Computed values

tetragonal AgCuZr<sub>6</sub> (I4/mmm) by r²SCAN → Fermi-level density of states 0.61 per eV per atom
NpBi (Fm-3m) by r2SCAN+rVV10 → Fermi-level density of states 0.18 per eV per atom
tetragonal AsCrLaO (P4/nmm) by r²SCAN → Fermi-level density of states 0.51 per eV per atom
Sc11Mg9Pd4 (Cmmm) by r²SCAN → Fermi-level density of states 0.91 per eV per atom